TaMn2Co3 (Cmmm), (010) surface, 6.2 Å film by PBEsol+SOC → mean density of states in a window of roughly ±0.2 eV centred on E$_F$ 0.893 states/eV per atom, largest single-site spin moment (m$_{max}$) 3.422 Bohr magnetons, highest atom-resolved orbital moment m$_L$ in absolute value 0.052 Bohr magnetons
ordered InP$_{0.6}$As$_{0.4}$ (R$\bar{3}$m), (11$\bar{2}$0)-oriented surface, d$_{slab}$ = 3.9 Å by r2SCAN+D4 → mean density of states in a window of roughly ±0.2 eV centred on E$_F$ 0.220 states/eV per atom
Fe$_5$Pt$_3$PdNi (P4mm), (110)-oriented surface, d$_{slab}$ = 3.8 Å by DFT (PBEsol) (remark: doubtful) → mean density of states in a window of roughly ±0.2 eV centred on E$_F$ 1.030 states/eV per atom
BaZn2InSn (P4/nmm), (100) surface, 7.0 Å film by r2SCAN meta-GGA → mean density of states in a window of roughly ±0.2 eV centred on E$_F$ 0.455 states/eV per atom
HfTiGe (I4/mmm), (001) surface, 14.7 Å film by optPBE-vdW → mean density of states in a window of roughly ±0.2 eV centred on E$_F$ 0.924 states/eV per atom
ScNiSn (Pnma), (100)-oriented surface, d$_{slab}$ = 13.2 Å by r2SCAN meta-GGA → mean density of states in a window of roughly ±0.2 eV centred on E$_F$ 0.497 states/eV per atom
NiCu, (001)-oriented slab, ~8 Å thick ({10-11} of the parent hexagonal lattice), outermost Cu replaced by Ag by DFT (PBEsol) → mean density of states in a window of roughly ±0.2 eV centred on E$_F$ 1.235 states/eV per atom, spin polarization near E$_F$ -44.41 %, largest single-site spin moment (m$_{max}$) 0.332 Bohr magnetons
Sr$_2$Ir$_2$Si (C2/c) by v2-sregTM → mean density of states in a window of roughly ±0.2 eV centred on E$_F$ 0.358 states/eV per atom
NbMnRuIr (F$\bar{4}$3m), (110)-oriented surface, d$_{slab}$ = 4.4 Å by r2SCAN meta-GGA → mean density of states in a window of roughly ±0.2 eV centred on E$_F$ 0.826 states/eV per atom, spin polarization near E$_F$ 12.13 %, largest single-site spin moment (m$_{max}$) 4.187 Bohr magnetons
ordered Ba$_{0.75}$Sr$_{0.25}$, (001)-oriented slab, thickness ≈ 14 Å, indexed as {110} in the underlying cubic cell, Hg substituted for the outermost Ba by PBEsol+D3 → mean density of states in a window of roughly ±0.2 eV centred on E$_F$ 1.296 states/eV per atom
Hf$_2$Se$_3$ (C2/c), (010)-oriented surface, d$_{slab}$ = 11.1 Å by DFT-LDA → mean density of states in a window of roughly ±0.2 eV centred on E$_F$ 0.568 states/eV per atom
TiNbSb (I4mm), (100) surface, 8.8 Å film by vdW-DF3-opt2 → mean density of states in a window of roughly ±0.2 eV centred on E$_F$ 0.984 states/eV per atom
Ca$_3$YZr$_2$N$_6$ (C2/m), (010)-oriented surface, d$_{slab}$ = 5.0 Å by DFT (PBEsol) → mean density of states in a window of roughly ±0.2 eV centred on E$_F$ 0.581 states/eV per atom
Ca2CuGe2 (C2/m), (010) surface, 4.3 Å film by DFT-LDA → mean density of states in a window of roughly ±0.2 eV centred on E$_F$ 0.726 states/eV per atom
Co$_3$Pt$_4$Ni$_2$ (C2/m) by HISS → mean density of states in a window of roughly ±0.2 eV centred on E$_F$ 0.249 states/eV per atom, spin polarization near E$_F$ -19.48 %, largest single-site spin moment (m$_{max}$) 2.484 Bohr magnetons
Ti$_8$C$_3$N$_2$ (C2/m), (110)-oriented surface, d$_{slab}$ = 5.1 Å by DFT-LDA → mean density of states in a window of roughly ±0.2 eV centred on E$_F$ 1.211 states/eV per atom